| formula | case | functional | remark | result |
|---|---|---|---|---|
| α-cristobalite SiO2(101) with 4.9 single silanols per nm² | band of the Mo-O stretch of O bonded to Mo and Si (mixed with the Si-O stretch of O bonded to Mo and Si; one mode per cell) at the reacting site after the step O-MoCl4* + H2O + H2O → O-MoCl3(OH)* + HCl + H2O (earlier: MoCl5 binds at O-H and loses Cl as HCl), 1.6 nm² cell | rev-vdW-DF2 | not checked against measurements; the product may have lower forms | infrared intensity (per cell, field normal to the surface) 350 km/mol |
| otherwise hydrogen-terminated Si(111) surface | band of the antisymmetric Si-H stretch of SiH3 bonded to Si (2 modes per cell) at the reacting site after the step SiH4(g) → SiH3* + H* (at two neighbouring top atoms (bare Si and bare Si)), cell covering 1.2 square nanometres | GGA-PBEsol | not checked against measurements; the product may have lower forms; rough, from few k-points | infrared intensity (per cell, summed over both in-plane directions) 200 km/mol |